Simulation summary

HSE06+D3(BJ) predicts that C4 N5 S3 (No. 2) (ε_[010] = +1%, uniaxial) has a theoretical electronic band gap of 0.00 eV.

WC gives kesterite CZGeSe (remark: doubtful: it includes the strain energy of another functional's geometry) a heat of formation of -0.26 eV atom⁻¹.

r2SCAN-L gives RuCuAl3 (I4mm) (+6.75% shear strain between [110] and [001]) a density of states within about 0.2 eV of the Fermi energy of 0.266 states/eV per atom, an elastic strain energy of 20.75 meV atom⁻¹ and a shear stress τ of 7.327 GPa.

r²SCAN gives Mg6Pt2Ag (P-3m1) a heat of formation of -0.50 eV atom⁻¹.

r2SCAN+SOC predicts that Te1 Ti3 (No. 223) (+2% [001] uniaxial strain, lateral dimensions fixed) has a theoretical electronic band gap of 0.00 eV.

rVV10 predicts that Bi1 Hf4 Ni4 Sb3 (No. 11) has an atomic volume of 21.8 Å³/atom.

TM gives N1 Sc2 Ti6 (No. 164) (remark: doubtful: the average over energy may be far from the value at the Fermi level itself, and can even change the other way) a density of states within about 0.2 eV of the Fermi energy of 1.056 states/eV per atom.

MACE-MPA-0 (machine-learned potential) gives WNi4Pd2Zn (P-4m2) a heat of formation of -0.14 eV atom⁻¹.

RPA@r2SCAN predicts that delafossite ScAgO2 has a heat of formation of -2.49 eV atom⁻¹.

r²SCAN predicts that Ag5 Al4 (No. 2) (ε_[001] = +0.75%, uniaxial) has a longest Ag–X distance (X = first-shell neighbor) of 2.971 angstrom and an average strain perpendicular to the loading direction of -0.229 %.

rev-vdW-DF2 predicts that ordered TiS0.5Te1.5 (No. 6) has an atomic volume of 25.0 Å³/atom.

PBEsol gives Al2 N2 Ta1 Ti3 (No. 164) (ε_[11-20] = -1.5%, uniaxial) an atomic volume of 12.9 Å³/atom.

OFR2 gives Co5 Ni1 (No. 65) (remark: doubtful: it includes the strain energy of another functional's geometry) a heat of formation of 0.01 eV atom⁻¹.

SCAN+rVV10 gives B5PN2Sb2 (I-4m2) a heat of formation of 0.35 eV atom⁻¹.

PBEsol gives MnNiGa (P63/mmc) a net spin moment of 1.05 Bohr magnetons per atom.

rev-vdW-DF2 gives ZrTeHI (R3m) a B0 of 36 GPa.